DFT results

crystal  space group  case  functional  result
Ti2Ni  Fd-3m  Mg substituting for Ti (14-fold site), 1 in 16  HSE06 hybrid DFT  density of states within about 0.4 eV of the Fermi level 0.472 states/eV per atom
Pt7SnSb2(100) surface  I4/mmm  5.9-Å-thick slab  HSE06 hybrid DFT  density of states within about 0.2 eV of the Fermi level 0.503 states/eV per atom
InAl3Sb4(010) surface  Cm  8.9-Å-thick slab  HSE06 hybrid DFT  electron affinity 3.86 eV
rutile vanadium dioxide  -  Sn dopant on a vanadium site, 1/8 substitution  r²SCAN+rVV10  substitution energy 2.70 eV